crystal; symmetry; system; method; formation enthalpy [eV]
Ca7Mn8Si17O48; #1; neutral V_{Si} center, Si-rich; r²SCAN+U; 1.34
ZnGeP2; #33; neutral V_{Zn} center, Zn-rich; r2SCAN; 3.08
Tl3Sc5O12; #148; neutral V_{O} center, O-rich; r2SCAN; 2.51
GaAs2O6; P63; neutral O vacancy, O-rich; r2SCAN; 2.38
Na2Mo2O7; Cmce; neutral O vacancy, O-rich; r2SCAN; 4.03
Ag2CdGeTeSe3; #8; neutral V_{Ag} center, Ag-rich; r²SCAN+rVV10; 0.17
LaMoN3; R3c; neutral N vacancy, N-rich; PBEsol; 0.49
Th7ZrN8H8; #216; neutral V_{N} center, N-rich; r2SCAN; 3.47